Computed values

SnRhTiLi (F-43m) by PBEsol+DMFT → largest screened d-shell local moment in the paramagnetic phase 0.016 Bohr magnetons, instantaneous d-shell moment (maximum over sites) 1.630 Bohr magnetons
Mn<sub>2</sub>Ba<sub>3</sub>O<sub>5</sub> (Immm) by PBEsol+DMFT → largest screened d-shell local moment in the paramagnetic phase 4.677 Bohr magnetons, instantaneous d-shell moment (maximum over sites) 4.712 Bohr magnetons
InCoRe (I4mm) by PBEsol+DMFT → largest screened d-shell local moment in the paramagnetic phase 0.280 Bohr magnetons, instantaneous d-shell moment (maximum over sites) 1.439 Bohr magnetons, quasiparticle mass enhancement 1.289
Ag2CuInS4 (Ama2) by PBEsol+DMFT → largest screened d-shell local moment in the paramagnetic phase 0.026 Bohr magnetons, instantaneous d-shell moment (maximum over sites) 0.402 Bohr magnetons, quasiparticle mass enhancement 1.004
Ni<sub>8</sub>Fe<sub>2</sub>Mn (C2/m) by PBEsol+DMFT → largest screened d-shell local moment in the paramagnetic phase 3.355 Bohr magnetons, instantaneous d-shell moment (maximum over sites) 3.554 Bohr magnetons
CaNi2O3 (Pmmn), on the lattice of CaCu2O3 by PBEsol+DMFT → largest screened d-shell local moment in the paramagnetic phase 1.836 Bohr magnetons, instantaneous d-shell moment (maximum over sites) 1.884 Bohr magnetons
Mn<sub>2</sub>PbCl<sub>6</sub> (P-31m) by PBEsol+DMFT → largest screened d-shell local moment in the paramagnetic phase 4.865 Bohr magnetons, instantaneous d-shell moment (maximum over sites) 4.878 Bohr magnetons
YZr2Rh4Zn (R-3m) by PBEsol+DMFT → largest screened d-shell local moment in the paramagnetic phase 0.078 Bohr magnetons, instantaneous d-shell moment (maximum over sites) 1.197 Bohr magnetons, quasiparticle mass enhancement 1.074
Zr2PdSi2 (Immm), at 6 GPa by PBEsol+DMFT → largest screened d-shell local moment in the paramagnetic phase 0.018 Bohr magnetons, instantaneous d-shell moment (maximum over sites) 0.798 Bohr magnetons, quasiparticle mass enhancement 1.005
AgCo<sub>4</sub>W<sub>3</sub> (P3m1), in the unit cell of Ti<sub>3</sub>Co<sub>4</sub>Ag by PBEsol+DMFT → largest screened d-shell local moment in the paramagnetic phase 0.984 Bohr magnetons, instantaneous d-shell moment (maximum over sites) 1.672 Bohr magnetons, quasiparticle mass enhancement 1.955
Ni<sub>3</sub>Rh<sub>5</sub> (Cmmm), in the unit cell of Cu<sub>5</sub>Ni<sub>3</sub> by PBEsol+DMFT → largest screened d-shell local moment in the paramagnetic phase 0.198 Bohr magnetons, instantaneous d-shell moment (maximum over sites) 1.272 Bohr magnetons, quasiparticle mass enhancement 1.403
Ga<sub>2</sub>AgMnTe<sub>4</sub> (I-42m) by PBEsol+DMFT → largest screened d-shell local moment in the paramagnetic phase 3.938 Bohr magnetons, instantaneous d-shell moment (maximum over sites) 4.006 Bohr magnetons
Ga<sub>2</sub>Al<sub>2</sub>Co<sub>3</sub>Mn (P4/mmm), P4/mmm-ordered, unlike-pair fraction 25% by PBEsol+DMFT → largest screened d-shell local moment in the paramagnetic phase 2.300 Bohr magnetons, instantaneous d-shell moment (maximum over sites) 2.819 Bohr magnetons
FeCu12In3 (P4/mmm), +3% uniaxial strain along [100] by PBEsol+DMFT → largest screened d-shell local moment in the paramagnetic phase 2.391 Bohr magnetons, instantaneous d-shell moment (maximum over sites) 2.619 Bohr magnetons
Au<sub>6</sub>PdCr (C2/m) by PBEsol+DMFT → largest screened d-shell local moment in the paramagnetic phase 4.465 Bohr magnetons, instantaneous d-shell moment (maximum over sites) 4.530 Bohr magnetons
TiMn2Fe5 (I4/mmm), -1.5% biaxial strain in the (001) plane by PBEsol+DMFT → largest screened d-shell local moment in the paramagnetic phase 2.796 Bohr magnetons, instantaneous d-shell moment (maximum over sites) 3.207 Bohr magnetons